DFT results

## SiO2/Si(001) interface (model 2), Si dangling bond (backed by three Si, a centre of the Pb family) near the interface, 1.2 Å into the Si from interface 2, total charge 0, reaction: Si-H + NH3 → Si-NH2 + H2
r2SCAN + harmonic transition-state theory results
remark: one path at one site in one model; the bonds that change differ from those named; the products have a lower arrangement; only H's modes are counted; no tunnelling; not checked against measurements
kinetic isotope effect on the reverse rate, hydrogen over deuterium (at 125 °C): 2.4
kinetic isotope effect on the reverse rate, hydrogen over deuterium (at 400 °C): 2.1

## layered hexagonal phase of AlN containing zinc at 16.7% and germanium at 16.7% of the cation sites, constrained to stay flat, zero stress, one Al32Zn8Ge8N48 special quasirandom structure (SQS)
DFT (PBEsol) results
remark: not checked against measurements
energy relative to the wurtzite phase: 299.0 meV per formula unit

## NH3-assisted hydrolysis of the Si–O bond in the SiO2 cluster model Si(OSiH3)(OH)F-OSiH3 in aqueous solution, with 3 extra explicit water molecules and 1 M etchant, via an associative route
LC-ωPBE-D3(BJ)/SMD//B3LYP-D4 results
remark: this method missed its lab check
Gibbs energy of the reactant complex relative to the separated reactants (25 °C): 2.4 kJ/mol
Gibbs energy of the first transition state relative to the separated reactants (Si-O forms and H transfer, 25 °C): 46.8 kJ/mol
Gibbs energy of the intermediate relative to the separated reactants (adduct, 25 °C): 5.2 kJ/mol
Gibbs energy of the second transition state relative to the separated reactants (Si-O breaks, 25 °C): 49.5 kJ/mol
Gibbs energy of the product complex relative to the separated reactants (25 °C): 10.4 kJ/mol

## cubic Cu (Fm-3m), atomic silicon adsorbed on the (111) surface, Si* on the hcp site in the middle of the terrace (CN = 3 to terrace Cu), one adsorbate per 7.6 Å step length, non-reconstructed (332) vicinal slab, 11.7 Å terraces, close-packed B-step with a triangular microfacet
DFT (PBEsol) results
remark: converged only to about 0.04 eV
change in the work function from the clean surface's: 0.02 eV

## bare α-Al2O3(1-102), C atom (in C2H5S; bonded to 3 H and C) of reacted EtSH (split into C2H5S (on Al) and H (on O)), coverage 0.82 per nm²
r2SCAN+rVV10 results
remark: other products may be lower
shortest bond length C-H: 1.09 Å
longest bond length C-H: 1.10 Å
bond length C-C: 1.52 Å
height above the adsorbate-free surface's top heavy atom: 2.2 Å

## amorphous SiO2 surface carrying 4.1 × 10¹⁴ OH/cm², band of the antisymmetric C-H stretch of CH3 bonded to O (6 modes per cell) at the reacting site before the step O-H* + O-Hf(OMe)3* → (O)2Hf(OMe)2* + MeOH (earlier: Hf(OMe)4 monomer binds at O-H and loses OMe as MeOH), cell area 1.5 nm²
r2SCAN+rVV10 results
remark: such values missed their lab check in r2SCAN+rVV10; one small patch, and a learned potential made the glass
harmonic wavenumber (intensity-weighted mean): 3056 cm-1
anharmonic wavenumber (Morse estimate): 2923 cm-1
harmonic wavenumber with D in place of H: 2267 cm-1

## Pca2_1 HfO2:Ca with 3.12% Ca on the cation sublattice and 1.56% compensating plus 1.56% uncompensated V_O on the O sublattice, zero stress, single Hf31CaO62 SQS, single domain, axis 1 ∥ long axis, axis 3 ∥ P (fluorite reference)
hybrid DFT (HSE06) results
remark: not checked against measurements
elastic constant C44: 92 GPa
elastic constant C55: 82 GPa
elastic constant C66: 121 GPa

## baddeleyite-type HfO2, La-Al pair (La_Hf–Al_Hf), charge -1, spin 1/2, about C1 symmetry, nucleus: La with 8 O at 2.23 to 3.26 Å, part of the defect, 2.47 Å from the atom with the most spin
PBEsol on HSE06 geometries results
remark: this charge is never the stable one
net spin on the atom (in its Voronoi cell): 0.017 electrons

## gas-phase dissociative ionization e⁻ + MgCpPh → MgCp⁺ + Ph + 2 e⁻
ωB97M-V//ωB97X-D3(BJ) results
remark: not checked against measurements
thermochemical threshold energy at 0 K: 9.71 eV

## RhAl (Pm-3m), Ir migration by the vacancy mechanism, on Rh's site, paired with a vacancy of Rh
PBEsol on r2SCAN geometries results
remark: not checked against measurements; activation energies built on it missed their lab check
migration barrier (in all three dimensions): 4.25 eV
top of the highest hop in which the guest moves (above the lowest guest-vacancy pair): 4.25 eV

## amorphous ternary oxide containing indium and zinc in a mole ratio of 5 to 1, O atom (of a hydroxyl; neighbours In at 2.10 Å (which has 5 O), In at 2.23 Å (5 O), In at 2.36 Å (6 O); H at 1.018 Å; 1.02 Å from the defect) at an O vacancy holding two H (charge +2; as one H on metal and a hydroxyl; the missing O was bonded to 2 In and 1 Zn; nearest metals Zn at 1.9 Å, In at 2.3 Å, In at 2.5 Å, Zn at 2.7 Å and In at 3.4 Å)
HSE06 ΔSCF on r2SCAN geometries results
remark: a learned potential made the glass; without the cell's charged background, about 0.2 eV higher per unit of positive charge
core-level O 1s binding-energy shift (relative to its element's mean in the defect-free film): 1.24 eV

## the reaction AlHI2* → AlI2* + H* on Al-terminated NiAl(100)
harmonic transition-state theory on r2SCAN+rVV10//rev-vdW-DF2 results
remark: the same calculation in rev-vdW-DF2 missed its lab check on barriers
log10 of the forward rate constant in s⁻¹ (200 °C): 8.9
log10 of the forward rate constant in s⁻¹ (300 °C): 9.6
log10 of the forward rate constant in s⁻¹ (400 °C): 10.0
log10 of the reaction probability per collision from the gas (300 °C): 0.0